First-principles data

Formula & System & Method & Remark & Thermodynamic energy threshold E_thr at 0 K [eV] \\
\hline
the gas-phase dissociative ionization e⁻ + 1-C4F8 → CF2CFCF2⁺ + CF3 + 2 e⁻ & parent molecule: octafluoro-1-butene & B2GP-PLYP-D3(BJ)//ωB97X-D3(BJ) & this method's mean absolute error is over its lab check's limit & 11.37 \\
electron-impact ion-pair formation from gas-phase CHFClBr giving CFClBr⁺ and H⁻ & - & PBE0-D3(BJ)//ωB97X-D3(BJ) & not checked against measurements & 11.46 \\
ionizing collision of an electron with a free NbOBr molecule producing NbO + Br⁺ + 2e & - & r2SCAN-D4//ωB97X-D3(BJ) & not checked against measurements & 15.73 \\
gas-phase DEA pathway of Ni(PF3)4 with Ni(PF3)3⁻ as the ionic fragment and PF3 as the neutral fragment & - & r2SCAN-D4//ωB97X-D3(BJ) & not checked against measurements & -0.14 \\